DFT results

Crystal; Functional; Remark; Log10 of the forward rate constant in s⁻¹ (200 °C); Log10 of the forward rate constant in s⁻¹ (300 °C); Log10 of the forward rate constant in s⁻¹ (400 °C); Log10 of the backward rate constant in s⁻¹ (300 °C, per site at unit coverages); Log10 of the reaction probability per collision from the gas (300 °C)
the reaction AlH(CH3)Cl* → Al(CH3)Cl* + H* on Al/Ni-terminated NiAl(110); harmonic transition-state theory on optB88-vdW//rev-vdW-DF2; the same calculation in rev-vdW-DF2 missed its lab check on barriers; 12.5; 12.6; 12.7; 11.7; 0.0
elementary step cyclo[C(CHCH₂)CHCHCHCHCH]* → cyclo[C(CHCH)CHCHCHCHCH]* + H* on the Ru(10-15) surface; harmonic transition-state theory on optB88-vdW//rev-vdW-DF2; the same calculation in rev-vdW-DF2 missed its lab check on barriers; 6.5; 7.6; 8.3; 6.6; 0.0